Simulation summary

free-standing (001) slab of antipolar orthorhombic (Pbca) Hf0.5Zr0.5O2 with 6 cation layers, (hkl) in the 10.0 × 5.2 × 5.1 Å cell setting, Hf/Zr ordered in alternate planes, in-plane εxx = εyy = +1.5%, no adsorbates by r²SCAN+rVV10 (remark: this method missed its lab check; it may have no barrier to the lower form; only metastable) -> expansion (+) or contraction (−) of the 1–2 cation layer spacing relative to bulk (numbering starts at the outermost layer, both faces averaged) 0.5 %, expansion (+) or contraction (−) of the 2–3 cation layer spacing relative to bulk (numbering starts at the outermost layer, both faces averaged) 1.1 %, expansion (+) or contraction (−) of the 3–4 cation layer spacing relative to bulk (numbering starts at the outermost layer, both faces averaged) 0.8 %